| Compound | Symmetry | Method | Remark | Hole mass (harmonic mean over directions) [m_e] |
|---|---|---|---|---|
| Al6Se5S | Cm, No. 8 | r2SCAN+D3(BJ) | - | 0.523 |
| HfSn2GeO8 | Cm, No. 8 | vdW-DF2 | doubtful | 6.668 |